Computed values

Within r2SCAN+rVV10, C26H26BrN3O3 in P1 is found to have an average QTAIM atomic volume of C of 9.4 Å3, an average QTAIM atomic volume of H of 6.3 Å3, an average QTAIM atomic volume of O of 14.5 Å3, an average QTAIM atomic volume of N of 19.6 Å3 and an average QTAIM atomic volume of Br of 36.1 Å3.

Within r2SCAN+rVV10, RbLaSiS4 in Pnma is found to have an average QTAIM atomic volume of Rb of 28.3 Å3, an average QTAIM atomic volume of La of 20.9 Å3, an average QTAIM atomic volume of Si of 5.4 Å3 and an average QTAIM atomic volume of S of 32.3 Å3.

Within DFT (r2SCAN), the manganese silicide Mn3Si in Fm-3m is found to have an average QTAIM atomic volume of Mn of 10.7 Å3 and an average QTAIM atomic volume of Si of 13.0 Å3.

C12H24HgI2O6 in C2/m was studied in r2SCAN+rVV10, where its average QTAIM atomic volume of Hg equals 21.9 Å3, its average QTAIM atomic volume of H equals 6.8 Å3, its average QTAIM atomic volume of C equals 7.2 Å3, its average QTAIM atomic volume of O equals 12.4 Å3 and its average QTAIM atomic volume of I equals 51.6 Å3.